When the tetragonal Ag2AlCu (110) surface (space group No. 99) (8.5 Å film) is calculated with PBEsol, the surface energy is 1.20 J m-2.

When the tetragonal AlFeGe (001) surface (space group No. 129) (21.9 Å film) is calculated with PBEsol, the surface energy is 1.53 J m-2.

We ran LDA on the monoclinic As2Cs2In2O (010) surface (space group No. 12) (10.8 Å film) and found that its surface energy is 0.59 J m-2.

We ran HSE06 on the WC-type SeZr (11-20) surface (10.6 Å film) (remark: doubtful: it includes the strain energy of another functional's geometry) and found that its surface energy is 1.59 J m-2.

When the (11-20) surface of delafossite ScCuO2 (space group R-3m) (4.8 Å film) is calculated with HSE06, the surface energy is 1.21 J m-2.

When the (110) surface of RhPd4Ni4 (space group I4/mmm) (11.2 Å film) is calculated with r2SCAN, the surface energy is 1.75 J m-2.

We ran N12 on the orthorhombic Ru6SiV5 (010) surface (space group No. 65) (19.0 Å film) (remark: doubtful: it includes the strain energy of another functional's geometry) and found that its surface energy is 2.80 J m-2.

When the tetragonal AgHfTa (001) surface (space group No. 129) (9.6 Å film) is calculated with PET-OMat-S (machine-learned potential), the surface energy is 3.12 J m-2.

When the tetragonal Ca4InZn3 (100) surface (space group No. 139) (5.2 Å film) is calculated with LDA (remark: doubtful: it includes the strain energy of another functional's geometry), the surface energy is 0.94 J m-2.

When the (010) surface of CoPt3Ni2 (space group Cmmm) (5.7 Å film) is calculated with PET-OMat-S (machine-learned potential), the surface energy is 2.21 J m-2.

When the (10-11) face of hexagonal strontia (SrO) (space group No. 194) (6.0 Å film) is calculated with rMS-RPBEl (remark: doubtful: it includes the strain energy of another functional's geometry), the surface energy is 0.87 J m-2.

We ran rMS-RPBEl on the cubic Ru3V (111) surface (space group No. 221) (10.8 Å film) (remark: doubtful: it includes the strain energy of another functional's geometry) and found that its surface energy is 2.44 J m-2.